Computed values

Calculations on GeSi15 (space group P3m1) (applied [0001]–[11-20] shear of +3.6%) with PBEsol yield a nearest-neighbor distance averaged over all atoms of 2.347 Å, a distance from germanium to the closest atom in its first coordination shell of 2.362 Å and a maximum distance from Ge to its first-shell neighbors of 2.408 Å.

With PBE+D3(BJ), we obtain for trigonal Te (space group P3121) (+2% (0001) biaxial strain, out-of-plane dimension fixed) a nearest-neighbor distance averaged over all atoms of 2.909 Å, a distance from tellurium to the closest atom in its first coordination shell of 2.909 Å and a maximum distance from Te to its first-shell neighbors of 2.909 Å.

Calculations on tetragonal PbTiO3 (+2% (110) biaxial strain, out-of-plane dimension fixed) with PBEsol yield a nearest-neighbor distance averaged over all atoms of 1.993 Å, a distance from titanium to the closest atom in its first coordination shell of 1.748 Å and a maximum distance from Ti to its first-shell neighbors of 1.992 Å.

Calculations on PbGe4S5 (space group I4/mmm) (at the lattice parameters of PbSn4S5) with PBEsol yield a nearest-neighbor distance averaged over all atoms of 2.505 Å and an avg. NN distance at the Ge site (6 neighbors) of 2.872 Å.